crystal & space group & system & theory & remark & result \\
\hline
amorphous In-Ga-Zn-O (In:Ga:Zn = 4:1:1) & - & O atom (bonded to 2 In and 1 Ga; 2.86 Å from the defect) at an O vacancy (charge +2; the missing O was bonded to 3 In; nearest metals In at 2.3 Å, In at 2.4 Å, In at 2.8 Å, In at 3.6 Å and In at 3.6 Å) & HSE06 on r²SCAN geometries & such values missed their lab check; a learned potential made the glass; includes a lasting rearrangement of the glass & ¹⁷O C_Q 6.11 MHz \\
hafnon (HfSiO$_4$) & - & vanadium substitutional on Hf, charge 0, spin 1/2, about D2d symmetry, nucleus: O with 1 Si at 1.63 Å and 2 Hf at 2.12 to 2.26 Å, 4.33 Å from the atom with the most spin, mean of 8 alike & r²SCAN on HSE06 geometries & in a test radical the isotropic part was over 25% off the all-electron value & isotropic part of the ¹⁷O hyperfine tensor -0.29 MHz; anisotropic ¹⁷O hyperfine coupling constant b (A∥ = a + 2b) -0.20 MHz \\
AlN (aluminum nitride) & - & Au substitutional on Al ($\mathrm{Au_{Al}}$), net spin 2 μB at charge +2 and 3 μB at charge +1 & r²SCAN & one charge would lose its carrier to a band; such values missed their lab check & effective phonon energy at charge +2, +2/+1 configuration coordinate 17 meV; Franck–Condon relaxation energy in charge state +1 after a vertical transition from charge state +2 0.58 eV; electron–phonon coupling strength (Huang–Rhys factor) in charge state +1, from the geometry of charge state +2 19; effective phonon energy at charge +1, +2/+1 configuration coordinate 22 meV; 0 K emission peak width (FWHM) for capture of a CBM electron by the +2 charge state 0.43 eV \\
SiO$_2$(101) (α-cristobalite, 4.9 Cl nm⁻²) & - & O atom (in O3; bonded to O, and to Cl of the surface) of reacted O3 (turned into ClO3 (with Cl from the slab, on Si)), coverage 0.61 per nm² & HSE06 ΔSCF on r²SCAN+rVV10 geometries & its lab check passed, but had no case like this; other products may be lower; less sure, as electrons probably drifted into a level that the hole pulls down & O 1s BE (vs. E$_{vac}$ of the adsorbate-free surface, one-point calibration to experiment) 541.35 eV; O 1s relative binding energy (substrate line set to zero) 2.93 eV \\
amorphous ternary oxide containing indium and gallium in a mole ratio of 1 to 2 & - & O atom (bonded to 3 Ga at 1.87 to 1.92 Å), defect-free, quenched sample 4 & r²SCAN & such values missed their lab check; a learned potential made the glass & ¹⁷O C_Q 5.42 MHz; quadrupole asymmetry parameter η 0.36 \\
amorphous In-Ga oxide (In:Ga = 1:5) & - & O atom (bonded to 3 Ga; 3.56 Å from the defect) at an O vacancy with one H 2.9 Å away (charge -1; as H on metal; the missing O was bonded to 4 Ga; the metals nearest to the vacant site are Ga at 1.4 Å, Ga at 1.5 Å, Ga at 2.4 Å, Ga at 3.5 Å and Ga at 3.8 Å) & r²SCAN & not checked against measurements; a learned potential made the glass; metals trap two of the electrons, and in HSE06 such forms are almost never as stable as charge +1; without the cell's charged background, about 0.2 eV higher per unit of positive charge; with the core hole its sign may differ & initial-state O 1s core-level binding energy shift relative to the O average in the defect-free film -0.74 eV; initial-state chemical shift of the O 1s XPS binding energy from the same atom's defect-free value -0.08 eV \\
W$_2$N (tungsten nitride) & I4$_1$/amd, no. 141 & self-supporting film (orientation (100), thickness 0.21 nm), 1 atomic layer, 300 K, current along [001] & PBEsol on rescaled r²SCAN geometries & not checked against measurements & width-normalized ballistic conductance 2.71 G₀/nm; ballistic conductance per unit area 0.980 ×10¹⁵ S/m²; ballistic conductance per unit area relative to bulk 1.32; CRTA conductivity divided by the bulk value at identical τ 1.08; percentage of ballistic conductance from the spin channel that dominates transport 50 % \\
reaction Rh(EtCp)(cod)* + O* → Rh(cyclo[C(CHCH3)CHCHCHCH])(cod)* + OH* on Rh(100) & - & cod: 1,5-cyclooctadiene & harmonic transition-state theory on r²SCAN+rVV10//rev-vdW-DF2 & the same calculation in rev-vdW-DF2 missed its lab check on barriers; an adsorbed state has a lower form, perhaps behind a barrier & log₁₀(k$_1$/s⁻¹), forward step, per site with θ = 1 for each adsorbed reactant, T = 200 °C 4.7; log₁₀(k$_1$/s⁻¹), forward step, per site with θ = 1 for each adsorbed reactant, T = 300 °C 6.0; log₁₀(k$_1$/s⁻¹), forward step, per site with θ = 1 for each adsorbed reactant, T = 400 °C 6.9 \\
BAs & F$\bar{4}$3m, no. 216 & under a constant hydrostatic tension of 2 GPa, in tension along [100], other stresses relaxed, stress and strain counted from the hydrostatic state & GGA-PBEsol & - & true stress at 15% elongation 33.6 GPa; true stress at 17.5% elongation 37.9 GPa; true stress at 20% elongation 41.5 GPa; true stress at 22.5% elongation 44.3 GPa; true stress at 25% elongation 46.2 GPa; true stress at 27.5% elongation 47.4 GPa \\
amorphous ternary oxide containing gallium and zinc in a mole ratio of 1 to 1 & - & interstitial H (charge 0; as H on metal; nearest metals Zn at 1.7 Å, Zn at 2.4 Å, Ga at 2.6 Å, Zn at 2.9 Å and Ga at 3.0 Å) & HSE & not checked against measurements; a learned potential made the glass & energy of this form relative to the mean of the charge states either side, positive when it is never stable, counting only the hydride at -1 1.94 eV \\
elementary step Si$_2$H$_6$* + F* → SiH$_3$SiH$_2$* + HF* on Si/Ti-terminated Ti$_5$Si$_3$(0001) & - & - & r²SCAN+rVV10//rev-vdW-DF2 & the same calculation in rev-vdW-DF2 missed its lab check; run without spin, with rev-vdW-DF2's change with spin added; the program warned about an electronic state; a much lower path may exist & E$_{TS}$ − E$_{IS}$, with the reactants adsorbed separately as the initial state 3.10 eV \\
YPtGe$_2$ (yttrium platinum germanide) & Immm, no. 71 & r2SCAN structure, axes a < b < c & PBEsol + Boltzmann transport with a constant mean free path & not checked against measurements & transverse orbital magnetoresistance ratio averaged over three axes for field times mean free path of 100 T nm 3.4 %; transverse orbital magnetoresistance ratio averaged over three axes for field times mean free path of 1000 T nm 75 %; longitudinal orbital magnetoresistance Δρ/ρ at Bℓ = 100 T nm, averaged over three axes 1.7 %; longitudinal orbital magnetoresistance Δρ/ρ at Bℓ = 1000 T nm, averaged over three axes 28 % \\
O vacancy in amorphous In2O3 (in cells of 150 atoms) & - & Fermi level at the conduction band minimum, against ½O2 & HISS & a learned potential made the glass; not checked against measurements & standard deviation of the formation energy over sites, charge state +2 0.51 eV \\
diffusion of the pair of substitutional Mo and a vacancy on Al sites in bulk θ-CuAl2 & - & - & r²SCAN & not checked against measurements & E$_m$ 1.47 eV \\
electron-attachment-induced cleavage of vapor-phase Ti(GeH$_3$)Cl$_3$ into neutral Ti(GeH$_3$)Cl$_2$ and the atomic chlorine anion & - & - & CCSD(T)//ωB97X-D3(BJ) & not checked against measurements; some of this molecule's thresholds have a large triples correction & thermochemical threshold at 0 K 0.87 eV \\
bare θ-TaN(0001), ending in Ta & - & ordered monolayer of the carboxylic acid C5H10O2 (R-COOH → RCOO* + ½ H2, R = butyl), 5.38 molecules per nm², 2 per cell & rev-vdW-DF2 & not checked against measurements & φ (uncoated substrate) 5.28 eV \\
amorphous ternary oxide containing indium and zinc in a mole ratio of 5 to 1 & - & O atom (bonded to 4 In; 3.08 Å from the defect) at an O vacancy holding two H (charge +2; as one H on metal and a hydroxyl; the missing O was bonded to 2 In and 1 Zn; nearest metals Zn at 1.9 Å, In at 2.3 Å, In at 2.5 Å, Zn at 2.7 Å and In at 3.4 Å) & LAK on r²SCAN geometries & such values missed their lab check; a learned potential made the glass & ¹⁷O C_Q 2.19 MHz \\
rearranged form of amorphous HfO2 with F, then modified (O replaced by 2 F: 1.7 per nm²) & - & recoil ejection of HfF from the surface, kick along the outward normal to the group HfF as a whole, which has 1 Hf-O and 6 Hf-F bonds to the surface and whose Hf lies 1.76 Å below the highest atom, 1.19 nm² cell at 0 K, one trajectory after a recoil of 16.27 eV, the departing fragment being the kicked atoms with any ligands that hung on them, less any that have broken away & r²SCAN molecular dynamics & may be off, as the trajectory didn't conserve energy well; a learned potential made the glass & largest surface-ward force on the departing fragment 7.97 eV/Å; height gained by the departing fragment at the maximum pull-back force 1.48 Å \\
reaction Si2H6* → SiH3SiH2* + H* on Si-terminated MnP-type RhSi(011) (axes b < a < c) precovered with 4.4 CH2CHCH2 per nm² & - & 1.58 nm² cell & optB88-vdW//rev-vdW-DF2 & not checked against measurements; an adsorbed state may be short-lived; the layer rearranges into a higher form than its reference, and a lower one may exist & ΔE of reaction with adsorbates at infinite separation -0.66 eV \\
SiH(NMe2)3 adsorbed on bare Al(111) & - & coverage 0.91 per nm², intact & r²SCAN+rVV10 & some Bader basins are ill defined & sum of the net atomic Bader charges over the adsorbate -0.10 e \\
monoclinic Ga$_2$O$_3$ & - & Ge–Ti complex ($\mathrm{Ge_{Ga}}$–$\mathrm{Ti_{Ga}}$), charge +1, spin 1/2, on the Ga site with 4 O at a mean 1.84 Å and the Ga site with 6 O at a mean 2.00 Å, about C1 symmetry, nucleus: Ti with 6 O at 1.96 to 2.13 Å, part of the defect and with the most spin & PBEsol on HSE06 geometries & - & spin-up minus spin-down electron count in the atom's Voronoi cell 0.713 electrons \\
amorphous Ga-Zn oxide (Ga:Zn = 2:1) & - & O atom (neighbours Ga at 1.82 Å (which has 4 O), Zn at 1.87 Å (4 O), Zn at 1.93 Å (4 O)), defect-free, quenched sample 7, 1 eV broadening, energy scale calibrated to ZnO's measured peak & r²SCAN with half a core hole & not checked against measurements; a learned potential made the glass & maximum cross-section σ$_{max}$ of the 1st of 3 O K-edge absorption peaks 1.27 Mb; O K-edge absorption cross section at the 2nd of 3 peaks 1.15 Mb; O K-edge XANES peak cross-section (peak 3 of 3) 0.61 Mb \\
missing sulfur atom with 2 added hydrogen atoms near the monolayer-MoS$_2$/amorphous-Al$_2$O$_3$ interface & - & 1.5 Å into the monolayer MoS2 from interface 1 & TASK & one site in one model; the same calculation in HSE06 missed its lab check & E$_t$ − E$_V$ (+2/+1, ML MoS$_2$) 0.73 eV; E$_t$ − E$_V$ (+1/0, ML MoS$_2$) 1.24 eV \\
3-layer stack of α-In2Se3-type Ga2Se3 (fourfold side down) in AbBcA BcCaB CaAbC stacking & - & sites lettered from the bottom, anions in capitals & r²SCAN+rVV10 & rough, as the gap is nearly or fully closed & interlayer gap d between layers 1 and 2 from the bottom, measured between facing atomic planes 3.228 Å; interlayer gap d between layers 2 and 3 from the bottom, measured between facing atomic planes 3.222 Å \\
reaction AlH2(acac)* → AlH(acac)* + H* on Al-terminated Ni2Al3(10-11) & - & acac: acetylacetonate & r²SCAN+rVV10//rev-vdW-DF2 & this method puts whole depositions too far uphill; a bond is so stretched that an adsorbate may be little more than its pieces & ΔE of reaction with adsorbates at infinite separation 0.06 eV \\
Ru & P6$_3$/mmc, no. 194 & W_Ru-C_i pair, 96-site supercell & r²SCAN & - & W–C distance in the lowest-energy configuration found 2.07 Å \\
interstitial O in the subsurface of Si-terminated ZrSi$_2$(021) & - & axes c < a < b, the most weakly bound atom of an adsorbed layer of 9.8 O atoms/nm² (6 per cell), with the others left on the surface, most stable site up to 2.58 Å deep & rev-vdW-DF2 & this method missed its lab check on pure metals; metastable, as a structure with a displaced host atom lies lower & energy difference ΔE with respect to O at the surface adsorption site 0.44 eV \\
β-Si$_3$N$_4$(0001) surface with 6.0 NH$_2$ groups and 6.0 NH groups per nm² & - & etch step (*N)2(*NH)HfF + HF(g) → (*N)2HfF2···*NH2 (HF adding across the Hf-N back bond (to *NH); Hf in place of the reacting Si atom; the site also has a dative bond to *NH), 1.50 nm² cell & r²SCAN+rVV10 & not checked against measurements & adsorption energy E$_{ads}$ before reaction (negative = exothermic) -0.82 eV; energy of reaction (infinitely separated reactants to product) -1.74 eV \\
amorphous In-Ga-Zn oxide (In:Ga:Zn = 2:1:3) & - & O atom (bonded to 2 In, 1 Ga and 1 Zn; to 1 In, 1 Ga and 1 Zn without the defect; 3.89 Å from the defect) at interstitial H (charge -1; as a hydroxyl; nearest metals Zn at 2.4 Å, Zn at 2.5 Å, Ga at 2.5 Å, In at 2.8 Å and Ga at 3.0 Å) & r²SCAN & such values missed their lab check; a learned potential made the glass; metals trap two of the electrons, and in HSE06 such forms are almost never as stable as charge +1; includes a lasting rearrangement of the glass & ¹⁷O C_Q 2.44 MHz; quadrupole asymmetry parameter η 0.08 \\
anatase TiO2 (I41/amd) with W on 3.12% of the Ti sites (9.1×10²⁰ cm⁻³) & - & periodic array of neutral dopants, at the undoped r2SCAN lattice, no spin-orbit coupling & TASK on r²SCAN geometries & the same calculation in HSE06 missed its lab check & rigid-band conductivity effective mass of the pure host at the same free-electron density 1.13 mₑ; rigid-band unscreened plasma energy of the pristine host at equal electron density 1.50 eV \\
Gd-substituted GaN in the layered hexagonal phase, kept flat, with Gd at 33.3% cation-site occupancy & - & clamped to the wurtzite phase's (0001) plane at -2% biaxial strain, one quasi-random Ga32Gd16N48 cell & r²SCAN+rVV10 & - & Q$_{Bader}$(Ga), mean 1.58 e; Q$_{Bader}$(Gd), mean 1.91 e; Q$_{Bader}$(N), mean -1.69 e \\
GaN:Cl (P6₃mc) with [Cl] = 6.1×10²⁰ cm⁻³ (1.39% of N sites) & - & periodic array of neutral dopants, at the undoped r2SCAN lattice, no spin-orbit coupling & r²SCAN & the same calculation in HSE06 missed its lab check & ΔE$_{BM}$ (pristine host, rigid-band model, equal electron density) 1.526 eV; rigid-band conductivity effective mass of the pure host at the same free-electron density 0.463 mₑ; rigid-band unscreened plasma energy of the pristine host at equal electron density 1.91 eV \\